First-principles data

- SnTiSSe<sub>3</sub>, As<sub>S</sub> defect in a sheet, on 1 of 6 sublattice sites: r2SCAN (remark: doubtful: it includes the strain energy of another functional's geometry) substitution energy 1.11 eV
- SnCu, (10-10) film, about 7 Å thick, with Bi for the outermost Sn: MS2 calculated energy band gap 0.00 eV
- HfZr<sub>3</sub>Se<sub>8</sub> (Pmm2), ultrathin sheet, 2 layers thick: LDA (remark: doubtful) ionisation energy 6.00 eV
- V<sub>3</sub>AsP<sub>2</sub> (Cmcm): PBEsol formation energy per atom -0.77 eV/atom